At the DFT (PBEsol) level, orthorhombic Re$_{2}$W$_{5}$C$_{7}$ [Amm2] shows a bulk modulus of 421 GPa. According to DFT (r2SCAN), rhombohedral CdCa$_{4}$S$_{5}$ [R$\bar{3}$m] has a ΔE$_{f}$ of -2.11 eV per atom. According to RPBE, the (111) facet of cubic CuRh$_{6}$Mg$_{4}$As$_{6}$ [Im$\bar{3}$m] has a ΔE_H (RPBE) of -0.38 eV, an energy of adsorption of CH$_{3}$ (GGA-RPBE) of 1.03 eV and an E$_{ads}$(H) − E$_{ads}$(CH$_{3}$) (RPBE) of -1.40 eV. According to r²SCAN+rVV10, trigonal ZrSeS [P3m1] has an atomic volume of 24.3 Å3/atom. At the DFT (r2SCAN) level, K2SnMo2O8 [P1] shows a self-trapped hole (STH) binding energy of 1.06 eV and a self-trapped hole level depth of 2.33 eV. According to DFT (r2SCAN), Be5O4Te [C2221] has an atomic volume of 10.7 Å3/atom. According to DFT (r2SCAN), tetragonal GaRu$_{4}$Sc$_{4}$ [I4mm] has a magnetization M of 0.00 Bohr magnetons per atom. According to r²SCAN+U, scaled to measurement, rhombohedral HfMgO$_{3}$ [R3c] has a Mn²⁺ luminescence energy from r2SCAN+U of 1.77 eV. At the r²SCAN+rVV10 level, tetragonal Mg$_{9}$Sb$_{2}$AsN$_{3}$ [P4/mmm] shows an atomic volume of 15.8 Å3/atom. At the DFT (r2SCAN) level, CsNaSr6Nb16O32 [Pm] (no spin) shows a theoretical density of 5.71 g/cc, an E$_{coh}$ per atom of 6.48 eV per atom and a D(E$_{F}$) of 0.077 per eV per atom. At the r²SCAN+D4 level, orthorhombic Bi$_{2}$SCl$_{4}$ [Ima2] shows a ΔE$_{f}$ of -0.97 eV per atom. At the r²SCAN+rVV10 level, yellow-phase SnRbI$_{3}$ shows a G of 7 GPa and a modulus of elasticity in tension of 19 GPa. At the DFT (r2SCAN) level, monoclinic RuGa$_{15}$ON$_{15}$ [Cm] shows a largest atom-resolved magnetic moment of 2.17 μ_B, a volume magnetization μ$_{0M}$ of 0.00 T and a FM stabilisation energy against the most favourable competing order of -4 meV per magnetic atom. According to DFT (r2SCAN), monoclinic SrB$_{3}$O$_{5}$F [P2$_{1}$] has an atomic volume of 9.0 Å3/atom. According to DFT (r2SCAN), rhombohedral NiBa$_{3}$O$_{4}$ [R$\bar{3}$c] (remark: the magnetic order is undecided) has a magnetization M of 0.25 Bohr magnetons per atom. According to DFT (r2SCAN), the (110) facet of tetragonal WEr$_{4}$N$_{4}$ [P4/nmm] has a surface energy of 1.48 J/m^2. According to DFT (r2SCAN), the (100) facet of monoclinic NaZnIn$_{2}$P$_{3}$O$_{12}$ [C2/c] has a surface energy of 0.72 J/m^2. At the hybrid DFT (HSE06) level, tetragonal BiLiOTe [P4/nmm] shows a computed energy gap of 1.02 eV. According to a fit to the RPA's screening (on r²SCAN's bands), rhombohedral Cd$_{2}$Sr$_{2}$P$_{2}$Se [R$\bar{3}$m] has a reciprocal screening length of 1.22 Å⁻¹. According to r²SCAN, against HSE06's band edges, Zn-site Li (Li$_{Zn}$) in orthorhombic ZnCdS$_{2}$ [Pna2$_{1}$] has a defect acceptor level above the valence band edge of 0.37 eV, a depth of the defect's deepest level from the nearer band edge of 0.37 eV, a peak emission energy E$_{em}$ of the defect of 1.94 eV and a classical carrier capture barrier ΔE$_{b}$ of 2.58 eV. According to r²SCAN+U, tetragonal CoGe$_{4}$O$_{10}$ [P4$_{2}$/mnm] has a largest atom-resolved magnetic moment of 0.88 μ_B, a volume magnetization μ$_{0M}$ of 0.00 T and a FM stabilisation energy against the most favourable competing order of -4 meV per magnetic atom. According to DFT (r2SCAN), trigonal Mo$_{2}$Ta$_{2}$Mg$_{3}$Si$_{2}$N$_{10}$ [P$\bar{3}$m1] has a largest atom-resolved magnetic moment of 0.28 μ_B, a volume magnetization μ$_{0M}$ of 0.00 T, a Fermi-level spin polarization magnitude of 0.00 % and a FM stabilisation energy against the most favourable competing order of -32 meV per magnetic atom. At the r²SCAN+rVV10 level, tetragonal Mg$_{6}$Th$_{4}$SrK$_{2}$P$_{6}$N$_{4}$S [I4/mmm] shows a magnetization M of 0.00 Bohr magnetons per atom. According to DFT (r2SCAN), L12 AuPd$_{3}$ (remark: the magnetic order is undecided) has a magnetization M of 0.19 Bohr magnetons per atom.